Crystal  Symmetry  System  Method  Remark  Result
Ag3In2GaSe6  No. 5  substitutional Pb impurity at the In site (Pb_In) (site 1 of 3), on 1 of 4 sublattice sites  LMBJ  doubtful  total magnetization of the cell 1 μB
powellite (CaMoO4)  -  substitutional Pt impurity at the Mo site (Pt_Mo), on 1 of 4 sublattice sites  optPBE-vdW  -  total magnetization of the cell 2 μB; largest on-site spin moment 0.675 μB
Rb2CdPb  No. 63  neutral Pb vacancy (V_Pb), 32 atoms/cell  HSE06 hybrid DFT  doubtful  total magnetization of the cell 0.000 μB
CrAuF6  No. 148  substitutional Ni impurity at the Cr site (Ni_Cr), on 1 of 4 sublattice sites  r²SCAN+rVV10  -  total magnetization of the cell 8 μB; largest on-site spin moment 1.910 μB
YSc2InN4  No. 10  neutral N vacancy (V_N) (next to 2 In, 3 Sc and 1 Y), 32 atoms/cell  HSE06 hybrid DFT  doubtful  total magnetization of the cell 0.333 μB; largest on-site spin moment 0.038 μB
MgZnO2  No. 65  substitutional N impurity at the O site (N_O) (site 3 of 4), on 1 of 12 sublattice sites  AM05  doubtful: the moment doesn't fit the electron count, so bands are partly filled on this k-mesh  total magnetization of the cell 0.786 μB; largest on-site spin moment 0.317 μB
Gd2Ti2O7  No. 227  substitutional vanadium impurity at the Ti site, on 1 of 8 sublattice sites  DFT (PBEsol)  -  total magnetization of the cell 57 μB; largest on-site spin moment 6.829 μB
Fe4Co4PtNi  No. 99  substitutional Cr impurity at the Fe site (Cr_Fe) (site 1 of 4), on 1 of 16 sublattice sites  r2SCAN meta-GGA  doubtful  total magnetization of the cell 80.15 μB
NaBa4B3N6  Im-3m  C substituting for N, 1 in 12  HSE06 hybrid DFT  -  total magnetization of the cell 1 μB
Ta2VO6  No. 136  substitutional W impurity at the Ta site (W_Ta), on 1 of 8 sublattice sites  mBEEF  not the ground state  total magnetization of the cell 11 μB; largest on-site spin moment 2.489 μB
VSn2PtSe8  P2/m  N substituting for Se (next to 1 Pt and 2 Sn), 1 in 16  HSE06+D3(BJ)  doubtful: the run may have ended in a false, metastable or unconverged electronic or spin state  total magnetization of the cell 1.514 μB
double perovskite MgLa2ZrO6  -  substitutional Sc impurity at the Zr site (Sc_Zr), on 1 of 4 sublattice sites  TASK  -  total magnetization of the cell 1.001 μB; largest on-site spin moment 0.087 μB